PBE+D3(BJ) run on ScTaCl8 (space group P2) finished: mean distance d_avg of the 6 nearest atoms from the Ta site = 2.378 Å
PBE+D3(BJ) run on Mo1 S2 Se6 W3 (space group Pm), uniaxial strain ∥ [010]: +4.5%, transverse dimensions constant finished: mean NN distance = 2.471 Å, shortest Mo–neighbor distance in the first coordination shell = 2.406 Å, d_max from Mo to its first coordination shell = 2.553 Å
DFT-PBEsol run on titania(B), +1.5% strain applied along the [010] axis (remark: doubtful) finished: harmonic mean of the directional hole effective masses = 3.823 m_e; vs measured: unstrained TiO2 (anatase, I41/amd): hole mass 0.8 m_e (298 K)
DFT-PBE run on C1 N3 Ti4 (space group Cmmm), -0.5% isotropic strain within the (100) plane finished: d_max from C to its first coordination shell = 2.121 Å, out-of-plane strain ε_⊥ for the (100) orientation = 0.281 %